DFT results

When the (1 1 0) surface of Cu$_2$Ta$_4$O$_{11}$ [C2/c] is calculated with r²SCAN+U, the surface energy γ is 1.2 J/m².

We ran r²SCAN+rVV10 on the (1 0 2) surface of famatinite Cu$_3$SbS$_4$ [I-42m] and found that its surface energy γ is 0.5 J/m².

When the (110) surface of RbAlTe2 [I-42d] is calculated with r²SCAN+rVV10, the surface energy γ is 0.4 J/m².

We ran r²SCAN+rVV10 on the (1 1 1) surface of BaCa$_2$Ru$_2$O$_7$ [Cmc2$_1$] and found that its surface energy γ is 1.3 J/m².

We ran DFT-r2SCAN on the (1 0 0) surface of PdSn$_2$ [Fm-3m] and found that its surface energy γ is 0.7 J/m².

We ran r²SCAN+rVV10 on the (1 1 0) surface of LaNd$_3$Ag$_4$Cl$_{16}$ [P-4] and found that its surface energy γ is 0.4 J/m².

When the (1 1 1) surface of Li$_4$Zn$_5$Ga$_2$SiAs$_8$ [P-42m] is calculated with DFT-r2SCAN (remark: may be polar), the surface energy γ is 0.7 J/m².

We ran DFT-r2SCAN on the (1 1 1) surface of Dy$_{15}$AsO$_{24}$ [P1] (remark: may be polar) and found that its surface energy γ is 1.1 J/m².

We ran DFT-r2SCAN on the (1 1 1) surface of Pt$_2$PdSi [Pnma] and found that its surface energy γ is 1.6 J/m².

We ran DFT-r2SCAN on the (010) surface of Zn7PdTa16O48 [C2/m] and found that its surface energy γ is 1.1 J/m².

When the (0 0 1) surface of Cu$_7$HfTa$_7$TcN$_{16}$ [C2/m] is calculated with DFT-r2SCAN (remark: may be polar), the surface energy γ is 1.4 J/m².

We ran DFT-r2SCAN on the (100) surface of Ba2YNbO6 [Fm-3m] and found that its surface energy γ is 1.1 J/m².

We ran r²SCAN+rVV10 on the (21-31) surface of Cs$_3$Bi$_5$O$_9$ [P31m] and found that its surface energy γ is 0.3 J/m².

We ran r²SCAN+rVV10 on the (10-13) surface of W$_2$As$_3$TeSe$_3$ [P312] (remark: may be polar) and found that its surface energy γ is 0.6 J/m².

We ran DFT-r2SCAN on the (1 1 2) surface of MgPt$_2$Sn$_3$ [P-4m2] and found that its surface energy γ is 0.9 J/m².

When the (1 0 3) surface of Li$_2$NbO$_3$ [Immm] is calculated with r²SCAN+rVV10, the surface energy γ is 1.1 J/m².

We ran DFT-r2SCAN on the (1 3 0) surface of ThAl$_4$C$_4$ [I4/m] and found that its surface energy γ is 1.5 J/m².

We ran DFT-r2SCAN on the (0001) surface of Zr$_3$Tl$_2$B$_4$ [P-6m2] and found that its surface energy γ is 0.4 J/m².

We ran r²SCAN+rVV10 on the (10-10) surface of Ca$_2$TeSe [P6$_3$/mmc] and found that its surface energy γ is 0.7 J/m².

When the (100) surface of MgB2C2 [Pnnm] is calculated with DFT-r2SCAN (remark: may be polar), the surface energy γ is 1.8 J/m².

We ran DFT-r2SCAN on the (0 0 1) surface of YAu$_3$ [Pmmn] and found that its surface energy γ is 1.0 J/m².

When the (10-10) surface of Hf2CN [P63/mmc] is calculated with DFT-r2SCAN, the surface energy γ is 2.2 J/m².

We ran DFT-r2SCAN on the (321) surface of Ac3Se4 [I-43d] and found that its surface energy γ is 0.6 J/m².

When the (01-15) surface of Ag2SnCl6 [R-3] is calculated with r²SCAN+rVV10, the surface energy γ is 0.2 J/m².

We ran r²SCAN+rVV10 on the (1 2 0) surface of Rh$_2$SnAs [Pmn2$_1$] and found that its surface energy γ is 1.7 J/m².

We ran r²SCAN+rVV10 on the (01-12) surface of La$_3$YTe$_6$ [R3] and found that its surface energy γ is 0.5 J/m².

When the (1 1 1) surface of Cs$_2$Cu$_4$ScReTe$_4$Se$_4$ [C2] is calculated with DFT-r2SCAN, the surface energy γ is 0.2 J/m².

When the (3 1 -1) surface of aluminum titanate [Cc] is calculated with DFT-r2SCAN, the surface energy γ is 1.6 J/m².

When the (0001) surface of Bi$_2$Cu$_2$Se$_5$ [P3m1] (alternative slab cut) is calculated with r²SCAN+rVV10, the surface energy γ is 0.2 J/m².

We ran DFT-r2SCAN on the (1 0 0) surface of Ba$_4$AgHgGeSb [P4/mmm] and found that its surface energy γ is 0.5 J/m².

We ran DFT-r2SCAN on the (1 0 0) surface of Ni$_{14}$Pd$_2$B [I4/mmm] and found that its surface energy γ is 2.2 J/m².

When the (0 1 0) surface of Bi$_8$In$_3$IrTa$_3$AsO$_{28}$ [P1] is calculated with DFT-r2SCAN (remark: may be polar), the surface energy γ is 0.9 J/m².